Computed values

When melt-quenched amorphous Si0.85Mg0.15OxNy (N/(N+O) = 0.79) is calculated with r2SCAN with HSE06's shift (remark: a learned potential made the glass), the computed Tauc gap is 4.964 eV and the refractive index at 633 nm is 1.928. We ran r2SCAN with HSE06's shift on amorphous Ge8As5Se71S16 (remark: a learned potential made the glass; this method failed a lab check: Tauc gap, between like materials) and found that its computed Tauc gap is 1.646 eV.